Calculated properties

## ordered W0.875Mo0.125Si2O6 (space group C2, monoclinic)
r²SCAN+U results
remark: the magnetic order is undecided
maximum magnetic moment on an individual atom: 1.11 μB
volume magnetization μ_0M: 0.21 T
energy gain of the FM state over the most stable alternative spin configuration: 0.0 meV per magnetic atom

## LaY (space group P63/mmc, hexagonal)
r2SCAN results
maximum magnetic moment on an individual atom: 0.35 μB
volume magnetization μ_0M: 0.00 T
magnitude of the spin polarization at the Fermi level: 0.00 %
energy gain of the FM state over the most stable alternative spin configuration: -9 meV per magnetic atom

## LaCoGeN (space group P4/nmm, tetragonal)
r2SCAN results
remark: the magnetic order is undecided
maximum magnetic moment on an individual atom: 0.48 μB
volume magnetization μ_0M: 0.08 T
magnitude of the spin polarization at the Fermi level: 47 %
energy gain of the FM state over the most stable alternative spin configuration: 2 meV per magnetic atom

## Sr16Mn7RhMo8O48 (space group P1, triclinic)
r²SCAN+U results
remark: the magnetic order is undecided
maximum magnetic moment on an individual atom: 4.15 μB
volume magnetization μ_0M: 0.00 T
energy gain of the FM state over the most stable alternative spin configuration: -15 meV per magnetic atom